DFT results

optB86b-vdW predicts that the (110) surface of Mo [Im-3m] (15.7 Å film) has a D(E) averaged from about 0.2 eV below to about 0.2 eV above E_F of 0.800 states/eV per atom. RPBE predicts that indium (10-11) [R-3m] (8.6 Å film) (remark: doubtful) has a D(E) averaged from about 0.2 eV below to about 0.2 eV above E_F of 0.504 states/eV per atom. optB88-vdW gives CoNi (10-10) [R-3m] (5.6 Å film) a D(E) averaged from about 0.2 eV below to about 0.2 eV above E_F of 1.464 states/eV per atom, a spin polarisation near the Fermi level of -79.33 % and a largest local magnetic moment (spin contribution) of 1.864 μB. PW91 predicts that B1 hafnium nitride (001) (9.0 Å film) has a D(E) averaged from about 0.2 eV below to about 0.2 eV above E_F of 0.442 states/eV per atom. LDA gives the (110) surface of CoNiSi2 [Pmm2] (8.7 Å film) a D(E) averaged from about 0.2 eV below to about 0.2 eV above E_F of 0.583 states/eV per atom and a largest local magnetic moment (spin contribution) of 0.000 μB. revPBE predicts that LaIrGe3 (100) [I4mm] (8.9 Å film) has a D(E) averaged from about 0.2 eV below to about 0.2 eV above E_F of 0.442 states/eV per atom. PBE predicts that CsMn2P2 (101) [I4/mmm] (3.7 Å film) (remark: doubtful) has a D(E) averaged from about 0.2 eV below to about 0.2 eV above E_F of 0.291 states/eV per atom and a spin polarisation near the Fermi level of -37.34 %. PBEsol gives a (111) slab of rhodium (about 11 Å thick) a D(E) averaged from about 0.2 eV below to about 0.2 eV above E_F of 1.538 states/eV per atom. PBEsol predicts that ZrPtGe2 (100) [Pmn21] (4.1 Å film) has a D(E) averaged from about 0.2 eV below to about 0.2 eV above E_F of 0.541 states/eV per atom. r2SCAN gives a (11-20) slab of ZrWC2 (about 9 Å thick (on the ordered crystal's own axes)) a D(E) averaged from about 0.2 eV below to about 0.2 eV above E_F of 0.441 states/eV per atom. AM05 predicts that rocksalt vanadium carbide [Fm-3m] has a D(E) averaged from about 0.2 eV below to about 0.2 eV above E_F of 0.550 states/eV per atom and a Fermi velocity averaged over the Fermi surface of 4.752 10⁵ m/s. r2SCAN gives the (110) surface of L10 NiCu [P4/mmm] (3.5 Å film) a D(E) averaged from about 0.2 eV below to about 0.2 eV above E_F of 1.007 states/eV per atom, a spin polarisation near the Fermi level of -70.36 % and a largest local magnetic moment (spin contribution) of 0.705 μB. PBEsol gives GeSiCSn [R3m] a D(E) averaged from about 0.2 eV below to about 0.2 eV above E_F of 0.051 states/eV per atom. r2SCAN predicts that LaNiSi (110) [I41md] (5.8 Å film) has a D(E) averaged from about 0.2 eV below to about 0.2 eV above E_F of 0.753 states/eV per atom. r2SCAN predicts that tantalum disilicide (101) [I4/mmm] (9.1 Å film) has a D(E) averaged from about 0.2 eV below to about 0.2 eV above E_F of 0.480 states/eV per atom. PBE predicts that a (10-10) film of MoP (about 8 Å thick, with As for the outermost P) has a D(E) averaged from about 0.2 eV below to about 0.2 eV above E_F of 0.590 states/eV per atom.